Computed values

According to DFT (PBEsol), Au1 Nb1 Ti1 (P-3m1) has a resistivity times mean free path, ρλ (in the basal plane) of 16.73 10⁻¹⁶ Ω m², a resistivity times mean free path, ρλ (along c) of 18.45 10⁻¹⁶ Ω m², a Poisson's ratio (Hill average) of 0.342, a longitudinal speed of sound in a polycrystal of 4.763 km/s, a transverse speed of sound in a polycrystal of 2.336 km/s and an elastic Debye temperature of 306.6 K.